Calculated properties

crystal, symmetry, system, method, remark, result, experiment
In6AsPO8, P23, -, LDA, doubtful, m_e* 0.18 m₀, -
TaNb2N3, Immm, -, LDA (VWN), -, electronic density of states near the Fermi level (within about 0.2 eV) 0.466 states/eV per atom, -
mercury(II) sulfide, P63mc, "+2.25% (0001) biaxial strain, out-of-plane dimension fixed", WC, -, lowest optical-branch frequency at the BZ center (negative for an imaginary mode) 23.67 1/cm, -
boron antimonide, -, 2D form, RPBE, -, ionization potential (IP) 4.44 eV, -
Ag3Cu3Sn2, Pm, +2% axial strain in the [001] direction, r2SCAN, -, electronic density of states near the Fermi level (within about 0.2 eV) 0.247 states/eV per atom; strain energy E_s 0.763 meV/atom; axial stress under uniaxial loading (tensile positive) 0.840 GPa, -
ordered GeSe0.375Te0.625, Cm, -, PBEsol, -, enthalpy of formation -0.15 eV atom⁻¹, -
Al4AsP3, P-43m, -, PBEsol, -, cell volume per atom 21.1 Å3/atom, -
ordered ZnS0.8Se0.2, I-4m2, (001) plane strained biaxially by +1.2%, PET-OMat-S (machine-learned potential), -, strain energy E_s 1.608 meV/atom; average of the two in-plane principal stresses (tension taken as positive) 1.007 GPa, -
In3P2As, Pmm2, -, r2SCAN, -, cell length a 4.224 Å; cell length b 12.68 Å; lattice parameter c 5.965 Å; D_calc 5.004 g/cm^3; mean nearest-neighbour (NN) spacing 2.573 Å; d_min(As–first shell) 2.623 Å, -
dichromium boride, I4/mcm, -, revTPSS, doubtful: it includes the strain energy of another functional's geometry, enthalpy of formation -0.40 eV atom⁻¹, -
LiScS2, P3m1, (0001) plane strained biaxially by +1.5%, HSEsol, -, calculated min. direct gap 2.637 eV, -
Bi4SSeTe4, C2/m, at 6 GPa, PBE+D3(BJ), -, cell volume per atom 28.0 Å3/atom, -
Zr3N, R-3c, "-2.25% (0001) biaxial strain, out-of-plane dimension fixed", PET-OMAD-S (machine-learned potential), -, strain energy E_s 16.90 meV/atom; average of the two in-plane principal stresses (tension taken as positive) -7.276 GPa, -
cupric selenide, Cmcm, -, TPSS, doubtful: it includes the strain energy of another functional's geometry, enthalpy of formation -0.04 eV atom⁻¹, "formation enthalpy = -36.8 kJ/mol (β, 298 K)"
Rb2MnI6O18, R-3, -, PBE+U, -, magnetic moment per atom 0.11 μB/atom, -
SrCa2Co2O6, I4/mmm, -, r2SCAN, -, magnetic moment per atom 0.00 μB/atom, -
Ni7Ge2Si2, P3m1, under an applied pressure of 8 GPa, PBEsol, -, cell volume per atom 11.2 Å3/atom, -
Nb6AlP, Pm-3, -, PET-OMAD-S (machine-learned potential), -, cell volume per atom 16.3 Å3/atom, -
mixed-valence perovskite CsAuCl3, -, +2.4% axial strain in the [001] direction, PBEsol, -, mean lateral strain ε_lat -0.215 %, -
TiCoAl, P3m1, -, EAM (force field), doubtful: it relaxed to a cell whose proportions differ from the given one's by over 8%, lowest optical-branch frequency at the BZ center (negative for an imaginary mode) 114.4 1/cm, -
K5LiS6, Amm2, -, SevenNet-0+D3(BJ) (machine-learned potential), doubtful: it relaxed to a cell whose proportions differ from the given one's by over 8%, cell volume per atom 26.9 Å3/atom, -
FeCo2Pt, Pmm2, "+2.4% strain along [010], no Poisson relaxation", LDA, -, magnetic moment per atom 1.55 μB/atom, -
AlVO4, I-4m2, -, PET-OMAD-S (machine-learned potential), -, lowest optical-branch frequency at the BZ center (negative for an imaginary mode) -266.4 1/cm, -
In2Al2As2SbP, Pm, +2% biaxial strain in the (100) plane, PBE, -, maximum first-shell P–neighbour separation r_max 2.650 Å; strain perpendicular to the (100) plane -2.026 %, -